Computed values

| compound | symmetry | theory | Bader partial charge averaged over La sites [e] | Bader partial charge averaged over Pt sites [e] |
|---|---|---|---|---|
| La$_3$Pt | Pnma | r2SCAN | 0.71 | -2.14 |